Simulation summary

Sr6S5Te (space group C2/m); DFT-HSE06; average distance from the Sr site to its 6 nearest neighbors 3.078 Å